{"formula": "CsCaHClF", "sg": "Pmmm", "xc": "PET-MAD-S 1.6 (machine-learned potential)", "remark": "doubtful: the cell and its end members may not have kept one structure", "excess enthalpy over a mechanical mixture of P4/mmm CsCaHF₂ and P4/mmm CsCaHCl₂ [meV atom⁻¹]": 52.02}